DFT results

| compound | symmetry | theory | result |
|---|---|---|---|
| AuAsTe | Pca21 | HSE06 with spin-orbit coupling | spin splitting at the conduction edge in HSE06 73 meV |
| GaNH2 | P3m1 | HSE06 with spin-orbit coupling | spin splitting at the conduction edge in HSE06 0.000 meV; band gap with spin-orbit coupling in HSE06 4.96 eV; spin splitting at the valence edge in HSE06 0.000 meV; Rashba coefficient of the conduction edge in HSE06 0.01 eV Å; Rashba coefficient of the valence edge in HSE06 0.00 eV Å; excess of the least direct gap over the band gap with spin-orbit coupling in HSE06 0.00 eV |
| lithium telluride (Li2Te) | F-43m | HSE06 with spin-orbit coupling | spin splitting at the conduction edge in HSE06 0.000 meV; band gap with spin-orbit coupling in HSE06 2.66 eV; spin splitting at the valence edge in HSE06 0.000 meV; Rashba coefficient of the conduction edge in HSE06 0.00 eV Å; excess of the least direct gap over the band gap with spin-orbit coupling in HSE06 1.05 eV; valley splitting of the valence edge in HSE06 0.000 meV |